1. C7H18Br2N4OPdS in P-1: r2SCAN+rVV10 n(N 2p) per atom summed over filled states 3.3, band center ε_2p − E<sub>VBM</sub> of occupied N states -5.81 eV, n(H 1s) per atom summed over filled states 0.6, band center ε_1s − E<sub>VBM</sub> of occupied H states -5.76 eV, n(Pd 4d) per atom summed over filled states 8.8, band center ε_4d − E<sub>VBM</sub> of occupied Pd states -2.02 eV